Within ωB97M-V/SMD//B3LYP-D4, aqueous-phase scission of the silicon–oxygen bond in SiF3-OSi(OH)3 (a molecular model for SiO2) by H3PO4 (explicit solvation by 3 further H2O, 1 mol dm⁻³ etchant, by an associative mechanism) (remark: this method missed its lab check) is found to have an electronic part (gas phase) of the Gibbs activation barrier at 25 °C of -78.6 kJ mol⁻¹, a continuum solvation contribution to ΔG‡ at 25 °C of 39.3 kJ mol⁻¹, a ZPE contribution to ΔG‡ at 25 °C of 12.0 kJ mol⁻¹, a thermal enthalpy contribution to ΔG‡ at 25 °C of -8.1 kJ mol⁻¹ and an entropic contribution (−TΔS‡) to the Gibbs free energy of activation at 25 °C of 76.2 kJ mol⁻¹.